First-principles data

1. F_O defect in amorphous InGaZnO4 with a low mass density of 5.53 g cm⁻³, fourfold O site in the pristine host, with Ga at 1.90 Å and In at 2.25, 2.25 and 2.32 Å: DD-PBE0 (remark: a learned potential made the glass; not checked against measurements; one site in one model) Fermi level, counted upwards from the conduction band minimum, at which the ion takes two electrons and parts into a neutral O vacancy and a distant ion (charge +1) -0.82 eV
2. amorphous indium gallium zinc oxide with an atomic ratio of In:Ga:Zn = 1:4:1, Ga atom (bonded to 5 O at 1.89 to 1.97 Å), sample 7, generated by quenching, no defect introduced: LAK on r2SCAN geometries (remark: such values missed their lab check; a learned potential made the glass) nuclear quadrupole coupling constant C_Q of ⁷¹Ga -20.7 MHz
3. amorphous indium gallium zinc oxide with an atomic ratio of In:Ga:Zn = 1:3:2, O atom (bonded to 1 Ga and 2 Zn; 3.90 Å from the defect) at an O vacancy (charge +2; the missing O was bonded to 2 Ga and 1 Zn; nearest metals Ga at 1.9 Å, Zn at 2.6 Å, Ga at 2.6 Å, Ga at 3.3 Å and Zn at 3.4 Å): LAK on r2SCAN geometries (remark: such values missed their lab check; a learned potential made the glass) nuclear quadrupole coupling constant C_Q of ¹⁷O -2.80 MHz
4. reaction Ni(Me-amd)2(g) + 4 (CH3)2NNH2(g) → Ni(s) + 2 C2H2(g) + 12 HCN(g) + 17 H2(g), Me-amd: N,N'-dimethylacetamidinate: CCSD(T) with measured sublimation enthalpies reaction enthalpy ΔH at T = 298 K 16.45 eV
5. GaAs (F-43m) at a substitutional Sb doping level of 6.9×10²⁰ cm⁻³ (As-site dopant fraction x = 3.12%), neutral dopants in a periodic supercell, undoped r2SCAN lattice parameters, without SOC: HSE06 on r2SCAN geometries (remark: not checked against measurements) E_V(doped) − E_V(undoped) with the host cores aligned 0.043 eV, spectral weight retained by the valence band edge 98 %, antimony character of the valence band edge 5.9 %, E_C(doped) − E_C(undoped) with the host cores aligned 0.032 eV, Bloch character retained by the conduction band edge 94 %, fraction of the conduction band edge state on antimony 0.6 %
6. short-circuited TiN(111)/ZrO2(001)/TiN(111) capacitor with a polar Pca2_1 film and Ti-terminated electrodes, 8 cation planes thick, rock-salt TiN strained to fit the film, abrupt single-domain model, polarization counted from cubic fluorite, with 1/2 O removed and 1/2 N added for each outermost cation at its top interface, polarized toward the top interface, at the interface that the polarization points toward: r2SCAN+rVV10 (remark: not checked against measurements; the film reconstructed here) number of contacts from film Zr to electrode Ti, normalized by interface area 26.3 per nm², minimum d(Zr–Ti) across the interface (film Zr, electrode Ti) 2.86 angstrom, average contact length d_avg from zirconium in the film to titanium in the electrode 3.28 angstrom
7. breakup of surface-bound Al(CH3)3 into adsorbed Al(CH3)2 and CH3 fragments on the (321) face of molybdenum already carrying 3.6 N(CH3)2 per square nanometer, cell cross-section 1.11 nm^2: RPBE//rev-vdW-DF2 (remark: the layer rearranges into a higher form than its reference, and a lower one may exist; the clean surface's value is doubtful) difference in gas-referenced transition-state energy between the covered and clean surfaces (covered − clean) 3.04 eV
8. monoclinic zirconia, vacancy-Cl pair (V_O–Cl_O), charge 0, spin 1/2, on the O site with 3 Zr at a mean 2.09 Å and the O site with 3 Zr at a mean 2.09 Å, about C1 symmetry, nucleus: Zr with 5 O at 2.11 to 2.34 Å and 1 Cl at 2.42 Å, with the most spin: HSE06 (remark: hardly checked against measurements for such a metal; much of the isotropic part may be the PAW potential's error; the isotropic part is numerically unsure by about 3 MHz; the orbital term is left out, and may be large; the isotropic part lacks core polarization) isotropic component of the ⁹¹Zr hyperfine tensor 43.2 MHz
9. amorphous indium-zinc oxide (1:2 In:Zn), O atom (bonded to 2 In and 2 Zn; 2.88 Å from the defect) at an O vacancy holding one H (charge +1; as H on metal; the missing O was bonded to 3 Zn; nearest metals Zn at 1.7 Å, Zn at 1.8 Å, Zn at 2.7 Å, Zn at 2.9 Å and Zn at 3.2 Å): r2SCAN (remark: not checked against measurements; a learned potential made the glass; without the cell's charged background, about 0.2 eV higher per unit of positive charge; with the core hole its sign may differ) initial-state O 1s core-level binding energy shift relative to the O average in the defect-free film 0.17 eV, O 1s BE shift (initial state only, same atom, defective minus pristine) 0.10 eV
10. a free-standing (110) film of 6 cation layers cut from rutile (P42/mnm) TiO2, 2×1 cell, bare, doped with 1 Mg for Ti and 1 O vacancy per 38 Å² cell, dopants in the outermost cation layer: r2SCAN+rVV10 (remark: not checked against measurements) layer-resolved mean bond-vector change on doping, cation layer 1 from the dopant side 0.44 angstrom, layer-resolved mean bond-vector change on doping, cation layer 2 from the dopant side 0.15 angstrom, layer-resolved mean bond-vector change on doping, cation layer 3 from the dopant side 0.09 angstrom, layer-resolved mean bond-vector change on doping, cation layer 4 from the dopant side 0.05 angstrom, layer-resolved mean bond-vector change on doping, cation layer 5 from the dopant side 0.02 angstrom, layer-resolved mean bond-vector change on doping, cation layer 6 from the dopant side 0.01 angstrom
11. gallium nitride (GaN), Mn-Ge pair (Mn_Ga–Ge_Ga), total magnetic moment 4 μB for q = +1 and 5 μB for q = 0: HSE06 + one-dimensional multiphonon theory (remark: other routes probably dominate; such values missed their lab check badly, and real capture can be far faster) direct non-radiative multiphonon capture cross-section for electrons at 300 K, defect initially in charge state +1 2.7e-20 cm², direct non-radiative multiphonon capture cross-section for electrons at 150 K, defect initially in charge state +1 1.8e-20 cm², direct non-radiative multiphonon capture cross-section for electrons at 450 K, defect initially in charge state +1 7.3e-20 cm², direct multiphonon electron capture coefficient at 300 K for the defect in charge state +1 7.1e-13 cm³/s, activation energy of the electron capture cross-section near 300 K, charge state +1 0.05 eV
12. θ-alumina (C2/m, #12), N atom occupying an O lattice site (N_O), O site in a shell of 3 Al, mean radius 1.83 Å, charge states +2 and +1 with net moments of 1 μB and 0 μB respectively, the +1 state being metastable: HISS (remark: such values missed their lab check) vertical luminescence energy for conduction-band electron capture, initial defect charge +2 3.59 eV, vertical optical ionization energy, electron to the conduction band, initial charge state +1 7.67 eV, vertical emission energy for radiative capture of a hole by the defect in charge state +1 0.17 eV, Franck-Condon photoionization energy for hole release from charge +2 4.24 eV